formula, symmetry, theory, remark, ΔE_mix vs. F-43m InN and F-43m GaN [meV per atom]
cubic indium gallium nitride InGa3N4, P-43m, PBEsol, doubtful: it includes the strain energy of another functional's geometry, 40.97